[DFT (PBEsol)] alpha-cristobalite SiO2 (101) surface carrying 4.9 × 10¹⁴ single silanols/cm², band of the bend of OH bonded to Si (mixed with the Si-O stretch of OH bonded to Si; motion of the slab's own bonds; the 3rd highest in wavenumber of 4 such; one mode per cell) at the reacting site after the step O-Ru(C5H5)* + HCOOH → O-Ru(O2CH)* + CpH (earlier: RuCp2 binds at O-H and loses Cp as CpH), A_cell = 1.6 nm² (remark: not checked against measurements; the product may have lower forms): infrared band strength per cell for out-of-plane polarisation = 0.3 km/mol
[DFT (PBEsol)] CH3-functionalized Si(111) surface with one group bonded to each top-layer Si, band of the umbrella of CH3 bonded to Si (9 modes per cell), A_cell = 1.2 nm² (remark: not checked against measurements): infrared band strength per cell for out-of-plane polarisation = 51 km/mol
[r2SCAN+rVV10] GaN(10-10) (bare), band of the antisymmetric C-H stretch of CH3 bonded to N (the highest in wavenumber of 3 such; 2 modes per cell) at the reacting site after the step Hf(NMe2)4 → Hf(NMe2)3* + NMe2*, A_cell = 1.0 nm² (remark: not checked against measurements; the product may have lower forms): infrared band strength per cell for out-of-plane polarisation = 0.1 km/mol
[DFT (PBEsol)] bare AlN(10-10), band of the antisymmetric C-H stretch of CH3 bonded to N (mixed with the C-H stretch of CH3 bonded to N; the 2nd highest in wavenumber of 3 such; 7 modes per cell) at the reacting site after the step Hf(NMe2)4 → Hf(NMe2)3* + NMe2*, 0.9 nm² cell (remark: not checked against measurements; the product may have lower forms; rough, from few k-points): IR band intensity per simulation cell (sum over both field directions parallel to the surface) = 170 km/mol
[rev-vdW-DF2] β-Si3N4(0001) with 6.0 F and 6.0 NH per nm², band of the N-H stretch of weakly hydrogen-bonded NH bonded to two Si (9 modes per cell), 1.5 nm² cell (remark: not checked against measurements): infrared band strength per cell for out-of-plane polarisation = 140 km/mol
[rev-vdW-DF2] hydroxylated α-Al2O3(1-102), with 4.1 terminal OH and 4.1 bridging OH per nm², band of the bend of OH bonded to three Al (the lower in wavenumber of 2 such; 4 modes per cell) at the reacting site before the step O-H* + HfCl4 → O-HfCl3* + HCl, 1.2 nm² cell (remark: not checked against measurements): infrared band strength per cell for out-of-plane polarisation = 36 km/mol
[DFT (PBEsol)] a-InGaZnO4 (6.9 OH/nm²), band of the antisymmetric Al-C stretch of CH3 bonded to Al (mixed with the skeletal bend at Al bonded to two C and two O; one mode per cell) at the reacting site before the step O-H* + O-AlMe2* → (O)2AlMe* + CH4 (earlier: AlMe3 monomer binds at O-H and loses Me as CH4), A_cell = 1.2 nm² (remark: not checked against measurements; one small patch, and a learned potential made the glass; rough, from few k-points): IR band intensity per simulation cell (sum over both field directions parallel to the surface) = 180 km/mol
[rev-vdW-DF2] otherwise H-covered Ge(110), band of the Ge-H stretch of GeH bonded to three Ge (2 modes per cell) beside the reacting site before the step Si2H6(g) → Si2H5* + H* (at two bonded surface atoms (bare Ge and bare Ge)), 1.4 nm² cell (remark: not checked against measurements): infrared band strength per cell for out-of-plane polarisation = 31 km/mol
[DFT (PBEsol)] aminated monoclinic HfO2(001) covered with bridging NH2 (3.8 per nm²) and bridging OH (3.8 per nm²), band of the O-H stretch of hydrogen-bonded OH bonded to three Hf (one mode per cell) at the reacting site after the step N-H* + HfCl4 → N-HfCl3* + HCl, A_cell = 1.1 nm² (remark: not checked against measurements; the product may have lower forms; rough, from few k-points): IR band intensity per simulation cell (sum over both field directions parallel to the surface) = 400 km/mol
[r2SCAN+rVV10] bare (0001)-oriented Ru, band of the Mo-F stretch of F bonded to Mo and Ru (the higher in wavenumber of 2 such; one mode per cell) at the reacting site after the step MoF6 → MoF5* + F*, A_cell = 1.0 nm² (remark: not checked against measurements; the product may have lower forms): infrared band strength per cell for out-of-plane polarisation = 8.2 km/mol